Within r2SCAN, the (101) surface of β-Fe2O(PO4) (I41/amd) (ending in half a plane of Fe over O) is found to have a surface energy γ̄ (mean of top and bottom surfaces) of 1.30 J m⁻² and an isotropic part of the mean tensile surface stress of -0.1 N/m.

The (001) surface plane of tetragonal La₂Rh₃IrGe₄ (P4̄m2) (outermost layer La, subsurface Ge and, on the other side, outermost layer Ge, subsurface 2 Rh) was studied in r2SCAN, where its surface energy γ̄ (mean of top and bottom surfaces) equals 1.12 J m⁻² and its isotropic part of the mean tensile surface stress equals 0.7 N/m.